DFT results

| Crystal | Space group | System | Functional | Remark | Result |
|---|---|---|---|---|---|
| O3W | R-3c, rhombohedral | in the TeO3 lattice | DFT-r2SCAN | - | Voigt–Reuss–Hill shear modulus 101.1 GPa; Young's modulus E in the Hill approximation 226.7 GPa; c11 217.1 GPa; c12 -40.24 GPa; c13 83.63 GPa; c33 313.4 GPa |
| W3Ni4 | I4/mmm | - | EAM (force field) | doubtful: it relaxed to a cell whose proportions differ from the given one's by over 8% | Voigt–Reuss–Hill shear modulus 81.51 GPa; Young's modulus E in the Hill approximation 213.9 GPa; c11 281.8 GPa; c12 166.5 GPa; c13 155.7 GPa; c33 214.2 GPa |
| BeMg3SeTe3 | Amm2, orthorhombic | - | MACE-MPA-0+D3(BJ) (machine-learned potential) | - | Voigt–Reuss–Hill shear modulus 16.66 GPa; Young's modulus E in the Hill approximation 45.33 GPa; Voigt-Reuss-Hill Poisson ratio ν_VRH 0.360; polycrystalline P-wave velocity 4.368 km/s; vt (polycrystal) 2.041 km/s; elastic Debye temperature θD 224.7 K |
| GaHfMn | I4mm, tetragonal | - | DFT-PBEsol | - | Voigt–Reuss–Hill shear modulus 70.83 GPa; Young's modulus E in the Hill approximation 185.3 GPa; c11 250.6 GPa; c12 106.8 GPa; c13 130.4 GPa; c33 212.4 GPa |
| Co3Mn2Si | P-3m1, trigonal | - | MACE-MPA-0 (machine-learned potential) | - | Voigt–Reuss–Hill shear modulus 106.3 GPa; Young's modulus E in the Hill approximation 267.5 GPa; c11 370.1 GPa; c12 121.0 GPa; c13 78.13 GPa; c33 368.0 GPa |
| Bi2Cs2Lu2S | I4/mmm, tetragonal | - | PET-OMat-S (machine-learned potential) | - | Voigt–Reuss–Hill shear modulus 14.87 GPa; Young's modulus E in the Hill approximation 36.96 GPa; c11 80.64 GPa; c12 18.41 GPa; c13 4.54 GPa; c33 29.58 GPa |
| Hg2Mg2SSe3 | P3m1, trigonal | - | DFT-PBEsol | - | Voigt–Reuss–Hill shear modulus 14.17 GPa; Young's modulus E in the Hill approximation 38.91 GPa; c11 72.56 GPa; c12 44.99 GPa; c13 36.82 GPa |
| CdLa2MnO6 | R-3, rhombohedral | - | r2SCAN+rVV10 | - | Voigt–Reuss–Hill shear modulus 43.14 GPa; Young's modulus E in the Hill approximation 118.7 GPa; c11 254.5 GPa; c12 134.5 GPa; c13 104.0 GPa; c33 242.5 GPa |